DFT results

compound; theory; remark; work of separation [J m-2]
BeTe(110) with a LaPt2(110) overlayer; r²SCAN+rVV10; this method failed a lab check: work of separation; 1.60